First-principles data

Task: estimate the HSE06 result for SrCaBi2O6 (space group R3) (remark: doubtful: it includes the strain energy of another functional's geometry).
Answer: excess enthalpy over a mechanical mixture of R3 CaBiO3 and R3 SrBiO3 -16.89 meV/atom